## the reaction MoH(NH3)Cp2* → MoH(NH2)Cp2* + H* on Mo/N-terminated β-Mo2N(001)
rev-vdW-DF2 results
remark: this method puts whole depositions too far uphill
reaction energy E_rxn, non-interacting separate adsorbates: -0.80 eV